DFT results

DFT (PBEsol) predicts that TaNbN2 [Cm] (at 12 GPa) has an atomic volume of 12.3 Å^3/atom.